compound; symmetry; functional; result; measured
18R-ZnS; -; r2SCAN shifted to the HSE06 gap; "refractive index extrapolated to infinite wavelength 2.28; high-frequency dielectric constant 5.21; index of refraction n for 589 nm light 2.37; long-wavelength birefringence 0.006; Δn(589 nm) 0.007; reciprocal dispersive power 20"; "ZnS (wurtzite, P63mc): size of the birefringence 0.02; ZnS (zincblende, F-43m): electronic permittivity 5.105 (polycrystal, CVD multispectral grade, high-frequency limit); ZnS (β, F-43m): refractive index 2.36 (single crystal, at 600 nm)"
monoclinic TlPb2YCl8; P2/m; r2SCAN+rVV10 shifted to the HSE06 gap; "refractive index extrapolated to infinite wavelength 1.92; high-frequency dielectric constant 3.69; index of refraction n for 589 nm light 1.98; long-wavelength birefringence 0.061; Δn(589 nm) 0.065; reciprocal dispersive power 23"; -
triclinic C13H10BrN3O3; P-1; r2SCAN+rVV10 shifted to the HSE06 gap; "refractive index extrapolated to infinite wavelength 1.85; high-frequency dielectric constant 3.41; index of refraction n for 589 nm light 1.91; long-wavelength birefringence 0.353; Δn(589 nm) 0.404; reciprocal dispersive power 17"; -
SbI3Br2Cl6; P-1; r2SCAN+rVV10 shifted to the HSE06 gap; "refractive index extrapolated to infinite wavelength 2.18; high-frequency dielectric constant 4.74; index of refraction n for 589 nm light 2.42; long-wavelength birefringence 0.617; Δn(589 nm) 0.870; photon energy hν at the 1 per micron onset of direct absorption 2.19 eV"; -
Ac2H2TeSe; P-3m1; r2SCAN shifted to the HSE06 gap; "refractive index extrapolated to infinite wavelength 2.58; high-frequency dielectric constant 6.68; index of refraction n for 589 nm light 2.76; long-wavelength birefringence 0.030; Δn(589 nm) 0.035; reciprocal dispersive power 12"; -
trigonal RbTlRe2O8; P-3m1; r2SCAN+rVV10 shifted to the HSE06 gap; "refractive index extrapolated to infinite wavelength 1.78; high-frequency dielectric constant 3.18; index of refraction n for 589 nm light 1.83; long-wavelength birefringence 0.005; Δn(589 nm) 0.010; reciprocal dispersive power 25"; -
rhombohedral Sr6Bi2Al12O27; R3; r2SCAN shifted to the HSE06 gap; "refractive index extrapolated to infinite wavelength 1.74; high-frequency dielectric constant 3.04; index of refraction n for 589 nm light 1.77; long-wavelength birefringence 0.016; Δn(589 nm) 0.016; reciprocal dispersive power 38"; -
Rb7Au3O2; I4/mmm; r2SCAN shifted to the HSE06 gap; "refractive index extrapolated to infinite wavelength 2.00; high-frequency dielectric constant 4.01; index of refraction n for 589 nm light 2.06; long-wavelength birefringence 0.081; Δn(589 nm) 0.322; photon energy hν at the 1 per micron onset of direct absorption 1.27 eV"; -
BaPdThSe3; Cmcm; r2SCAN+rVV10 shifted to the HSE06 gap; "refractive index extrapolated to infinite wavelength 2.84; high-frequency dielectric constant 8.08; index of refraction n for 589 nm light 3.28; long-wavelength birefringence 0.185; Δn(589 nm) 0.141; photon energy hν at the 1 per micron onset of direct absorption 1.85 eV"; -
monoclinic C4H6N7NaO2; P2_1/c; r2SCAN+rVV10 shifted to the HSE06 gap; "refractive index extrapolated to infinite wavelength 1.71; high-frequency dielectric constant 2.93; index of refraction n for 589 nm light 1.74; long-wavelength birefringence 0.235; Δn(589 nm) 0.256; reciprocal dispersive power 32"; -
tetragonal SrBr2; P4/n; r2SCAN+rVV10 shifted to the HSE06 gap; "refractive index extrapolated to infinite wavelength 1.84; high-frequency dielectric constant 3.38; index of refraction n for 589 nm light 1.87; long-wavelength birefringence 0.016; Δn(589 nm) 0.017; reciprocal dispersive power 34"; -
KSbF4; Pmmn; r2SCAN shifted to the HSE06 gap; "refractive index extrapolated to infinite wavelength 1.57; high-frequency dielectric constant 2.47; index of refraction n for 589 nm light 1.59; long-wavelength birefringence 0.023; Δn(589 nm) 0.024; reciprocal dispersive power 36"; -
orthorhombic LaPu2N4; Cmc2_1; r2SCAN shifted to the HSE06 gap; "refractive index extrapolated to infinite wavelength 3.39; high-frequency dielectric constant 11.5; index of refraction n for 589 nm light 3.38; long-wavelength birefringence 0.303; Δn(589 nm) 0.704; photon energy hν at the 1 per micron onset of direct absorption 1.12 eV"; -
AgTeF5; C2/c; r2SCAN shifted to the HSE06 gap; "refractive index extrapolated to infinite wavelength 1.82; high-frequency dielectric constant 3.31; index of refraction n for 589 nm light 2.01; long-wavelength birefringence 0.286; Δn(589 nm) 0.649; photon energy hν at the 1 per micron onset of direct absorption 2.41 eV"; -
W2MoSe4S2; P3m1; r2SCAN shifted to the HSE06 gap + spin-orbit coupling; "refractive index extrapolated to infinite wavelength 3.42; high-frequency dielectric constant 11.7; index of refraction n for 589 nm light 4.18; long-wavelength birefringence 0.747; Δn(589 nm) 1.442; photon energy hν at the 1 per micron onset of direct absorption 1.68 eV"; -
Cs2BrClF8; Immm; r2SCAN shifted to the HSE06 gap; "refractive index extrapolated to infinite wavelength 1.65; high-frequency dielectric constant 2.73; index of refraction n for 589 nm light 1.68; long-wavelength birefringence 0.343; Δn(589 nm) 0.371; reciprocal dispersive power 36"; -
monoclinic Na4PbSi2Se6; C2; r2SCAN+rVV10 shifted to the HSE06 gap; "refractive index extrapolated to infinite wavelength 2.44; high-frequency dielectric constant 5.93; index of refraction n for 589 nm light 2.62; long-wavelength birefringence 0.140; Δn(589 nm) 0.165; reciprocal dispersive power 9.5"; -
BiGa2AlS6; C2/c; r2SCAN shifted to the HSE06 gap; "refractive index extrapolated to infinite wavelength 2.58; high-frequency dielectric constant 6.64; index of refraction n for 589 nm light 2.79; long-wavelength birefringence 0.208; Δn(589 nm) 0.243; photon energy hν at the 1 per micron onset of direct absorption 2.80 eV"; -
monoclinic Rb3PaV2Te6; C2/m; r2SCAN+rVV10 shifted to the HSE06 gap; "refractive index extrapolated to infinite wavelength 2.56; high-frequency dielectric constant 6.57; index of refraction n for 589 nm light 3.02; long-wavelength birefringence 0.290; Δn(589 nm) 0.669; photon energy hν at the 1 per micron onset of direct absorption 2.05 eV"; -
orthorhombic BaSrZnO3; Cmcm; r2SCAN shifted to the HSE06 gap; "refractive index extrapolated to infinite wavelength 1.86; high-frequency dielectric constant 3.48; index of refraction n for 589 nm light 1.91; long-wavelength birefringence 0.059; Δn(589 nm) 0.063; reciprocal dispersive power 28"; -
tetragonal ZnMnGa4Se8; P-4; r2SCAN+rVV10 shifted to the HSE06 gap; "refractive index extrapolated to infinite wavelength 2.57; high-frequency dielectric constant 6.58; index of refraction n for 589 nm light 2.76; long-wavelength birefringence 0.005; Δn(589 nm) 0.005; photon energy hν at the 1 per micron onset of direct absorption 2.65 eV"; -
trigonal ThPu2O6; P-3m1; r2SCAN shifted to the HSE06 gap; "refractive index extrapolated to infinite wavelength 2.23; high-frequency dielectric constant 4.97; index of refraction n for 589 nm light 2.32; long-wavelength birefringence 0.123; Δn(589 nm) 0.175; photon energy hν at the 1 per micron onset of direct absorption 2.96 eV"; -
RuP3; P-1; r2SCAN shifted to the HSE06 gap; "refractive index extrapolated to infinite wavelength 3.67; high-frequency dielectric constant 13.5; index of refraction n for 589 nm light 4.20; long-wavelength birefringence 0.159; Δn(589 nm) 0.323; photon energy hν at the 1 per micron onset of direct absorption 2.22 eV"; -
orthorhombic BaMgGeS4; Fdd2; r2SCAN+rVV10 shifted to the HSE06 gap; "refractive index extrapolated to infinite wavelength 2.12; high-frequency dielectric constant 4.50; index of refraction n for 589 nm light 2.19; long-wavelength birefringence 0.053; Δn(589 nm) 0.063; reciprocal dispersive power 22"; -